Formula, Space group, System, Theory, Remark, Result
barium metatitanate, C2221, native Ti interstitial (Ti_i), r2SCAN with HSE06 band edges, -, unpaired electron count at charge +4 0.00; unpaired electron count at charge +3 1; unpaired electron count at charge +2 0.00
barium tungsten oxide, P21/c, native Ba interstitial (Ba_i), r2SCAN with HSE06 band edges, further charges may be stable, unpaired electron count at charge +2 0.00; unpaired electron count at charge +1 1
BaBiBS4, C2/m, "F atom occupying a S lattice site (F_S), 8j site at (0.14, 0.25, 0.57)", r2SCAN with HSE06 band edges, -, unpaired electron count at charge +1 0.00; unpaired electron count at charge 0 1; unpaired electron count at charge -1 0.00
GaTeCl, Pnnm, Mg on Ga's site, r2SCAN+rVV10 with HSE06 band edges, further charges may be stable, unpaired electron count at charge 0 1; unpaired electron count at charge -1 0.00
cristobalite-type boron orthophosphate, I-4, Be atom occupying a B lattice site (Be_B), r2SCAN with HSE06 band edges, further charges may be stable, unpaired electron count at charge 0 1; unpaired electron count at charge -1 0.00
Cs2HfF6, P-3m1, Nb on Hf's site, r2SCAN with HSE06 band edges, -, unpaired electron count at charge +1 0.00; unpaired electron count at charge 0 1; unpaired electron count at charge -1 2; unpaired electron count at charge -2 3
4H-SiC, P63mc, interstitial C, r2SCAN with HSE06 band edges, -, unpaired electron count at charge +2 0.00; unpaired electron count at charge +1 1; unpaired electron count at charge 0 2; unpaired electron count at charge -1 1; unpaired electron count at charge -2 0.00
copper germanium selenide, Cc, "vanadium atom occupying a Cu lattice site, site at 0.01 0.25 0.5, multiplicity 4, Wyckoff letter a", r2SCAN with HSE06 band edges, further charges may be stable, unpaired electron count at charge +1 3
2H ε-gallium monoselenide, -, "F atom occupying a Se lattice site (F_Se), Wyckoff position 2g (0, 0, 0.35)", r2SCAN+rVV10 with HSE06 band edges, -, unpaired electron count at charge +1 0.00; unpaired electron count at charge 0 1; unpaired electron count at charge -1 0.00
Na5Hf2F13, C2/m, "Na vacancy (V_Na), Wyckoff position 4i (0.16, 0, 0.43)", r2SCAN with HSE06 band edges, further charges may be stable, unpaired electron count at charge 0 1; unpaired electron count at charge -1 0.00
CuAu-ordered InGaP2, P-4m2, interstitial P, r2SCAN with HSE06 band edges, -, unpaired electron count at charge +1 0.00; unpaired electron count at charge 0 1; unpaired electron count at charge -1 0.00
Mg3ZnS4, P-43m, Zn-on-S antisite (Zn_S), r2SCAN with HSE06 band edges, further charges may be stable, unpaired electron count at charge +4 0.00; unpaired electron count at charge +2 0.00; unpaired electron count at charge +1 1; unpaired electron count at charge 0 0.00; unpaired electron count at charge -1 1
dicalcium germanide, Fm-3m, B atom occupying a Ge lattice site (B_Ge), r2SCAN with HSE06 band edges, -, unpaired electron count at charge +1 2; unpaired electron count at charge 0 1; unpaired electron count at charge -1 0.00
orthorhombic indium orthovanadate, -, Mg atom occupying an In lattice site (Mg_In), r2SCAN with HSE06 band edges, -, unpaired electron count at charge +1 0.00; unpaired electron count at charge 0 1; unpaired electron count at charge -1 0.00
Li2O, Fm-3m, V on Li's site, r2SCAN with HSE06 band edges, -, unpaired electron count at charge +4 0.00; unpaired electron count at charge +3 1; unpaired electron count at charge +2 2; unpaired electron count at charge +1 3; unpaired electron count at charge 0 4; unpaired electron count at charge -1 5
Zr2ON2, P1, "Si atom occupying a N lattice site (Si_N), site at 0.49 0.8 0.52, multiplicity 1, Wyckoff letter a", r2SCAN with HSE06 band edges, further charges may be stable, unpaired electron count at charge +3 0.00; unpaired electron count at charge +1 0.00; unpaired electron count at charge 0 1